Simulation summary

[DD-r²SCAN] beta-Ga2O3, selenium on the oxygen site, O site, CN = 4 (Ga), d_avg = 2.01 Å, M = 0 μB (q = +4), 1 μB (q = +3), metastable at q = +3 (remark: it has rearranged away from the named sites; one charge is never the lowest (negative U); an unsure charge correction; the host also self-traps holes; from an extrapolated curve; such barriers missed their lab check, and real ones can be far lower): Marcus-theory energy barrier to hole capture, initial charge +3 = 0.05 eV
[r²SCAN+rVV10] α-cristobalite SiO2(101) with 4.9 single silanols per nm², etch step (*NH)2(*O)SiF + HF(g) + NH3(g) → (*NH)2SiF2 + *OH + NH3(g) (HF breaking the Si-O back bond, with NH3 as the proton's relay; NH in place of two of the site's O neighbours), 1.63 nm² cell (remark: this method missed its lab check on barriers; a higher saddle may lie on the way; the products lie above the transition state; the saddle covers only a later part of the step): transition-state energy relative to the separated reactants = -0.52 eV